amorphous SiO$_2$ surface bearing 4.1 OH groups per nm², reaction O-H* + Hf(OiPr)4 → O-Hf(OiPr)3* + iPrOH (Hf(OiPr)4 = tetraisopropoxohafnium) at a full inhibitor layer of (dimethylamino)trimethylsilane (bound by SiMe3(NMe2) + H* → SiC3H9* + C2H7N; 2.8 per nm²), less one molecule per cell,, 1.45 nm² surface unit cell, gas-phase pressure of 10 Pa / transition-state theory on optB88-vdW//r²SCAN+rVV10 (remark: not checked against measurements; crowded by its periodic images; from a constrained structure, not a true saddle; one patch of a glass that a learned potential made; the slab has a lower form; with estimated vibrations) / log10 of net reaction events per site per second at 150 °C, disregarding competing reactions 4.1 / log10 of net reaction events per site per second at 250 °C, disregarding competing reactions 4.0 / log10 of net reaction events per site per second at 350 °C, disregarding competing reactions 3.4
amorphous Si$_3$N$_4$, surface groups: 4.3 NH$_2$/nm² + 4.3 NH/nm², reaction N-H* + Ti(NMe2)4 → N-Ti(NMe2)3* + HNMe2 (Ti(NMe2)4 = tetrakis(dimethylamido)titanium), 1.16 nm² surface unit cell, gas-phase pressure of 10 Pa / transition-state theory on HSE06-D3(BJ)//r²SCAN+rVV10 (remark: r2SCAN+rVV10 missed its lab check on sticking probabilities; its edge-sharing tetrahedra may be unusually reactive; one patch of a glass that a learned potential made; the slab has a lower form) / log10 of net reaction events per site per second at 150 °C, disregarding competing reactions 1.8 / log10 of net reaction events per site per second at 250 °C, disregarding competing reactions 0.7 / log10 of net reaction events per site per second at 350 °C, disregarding competing reactions -0.1 / log10 of net reaction events per site per second at 450 °C, disregarding competing reactions -0.6
Ru(0001) (clean surface), reaction Hf(NEtMe)4 → C12H31HfN4* + H* (by C-H scission; Hf(NEtMe)4 = tetrakis(ethylmethylamido)hafnium) at a full inhibitor layer of butylphosphonic acid (bound by BuPO3H2 → PC4H10O3* + ½ H2; 5.7 per nm²), less one molecule per cell,, 1.57 nm² surface unit cell, gas-phase pressure of 10 Pa / transition-state theory on optB88-vdW//r²SCAN+rVV10 (remark: not checked against measurements; from a constrained structure, not a true saddle; the final products' energy is unknown; the reference layer relaxed to a lower form; with estimated vibrations) / log10 of net reaction events per site per second at 150 °C, disregarding competing reactions -39.0 / log10 of net reaction events per site per second at 250 °C, disregarding competing reactions -32.9 / log10 of net reaction events per site per second at 350 °C, disregarding competing reactions -28.7